Within PBEsol, Al-doped anatase TiO2 with 2 Al substituting for Ti and 1 oxygen vacancy per 8 formula units (lowest arrangement found, (001) film at 0% biaxial strain, space group P-1, the ideal anatase cell's axes a ≤ b) (remark: the same calculation in PBEsol on the r2SCAN+rVV10 structure missed its lab check; the anatase cell is partly reconstructed) is found to have an ion-clamped dielectric constant in the a direction of 5.44, a high-frequency dielectric constant along b of 5.44 and a clamped-ion dielectric constant in the c direction of 5.52.
Within PBEsol, (Al, Cl) co-doped rutile TiO2 with 1 Al replacing Ti and 1 Cl replacing O in 8 formula units (energetically most favorable arrangement found, stress-free monoclinic cell (Cm), referred to ideal rutile axes with a ≤ b) (remark: the same calculation in PBEsol on the r2SCAN+rVV10 structure missed its lab check) is found to have an ion-clamped dielectric constant in the a direction of 6.11, a high-frequency dielectric constant along b of 6.11 and a clamped-ion dielectric constant in the c direction of 7.28.
Within PBEsol on r²SCAN+rVV10 geometries, rutile TiO2 with 1 Sr for Ti and 1 O vacancy in 16 formula units (lowest arrangement found, stress-free, space group Cm, the ideal rutile cell's axes a ≤ b) (remark: this method missed its lab check; the rutile cell is partly reconstructed; the rutile cell can't hold a distortion that may lower it) is found to have an ion-clamped dielectric constant in the a direction of 6.47, a high-frequency dielectric constant along b of 6.47 and a clamped-ion dielectric constant in the c direction of 7.71.
Sr-site-substituted SrHfO3 in the perovskite structure (6 Ca per 8 f.u.) (single SQS realization in space group P21/m, no external stress, a ≤ b ≤ c in the pseudocubic frame) was studied in PBEsol on r²SCAN+rVV10 geometries (remark: this method missed its lab check), where its ion-clamped dielectric constant in the a direction equals 4.40, its high-frequency dielectric constant along b equals 4.44 and its clamped-ion dielectric constant in the c direction equals 4.48.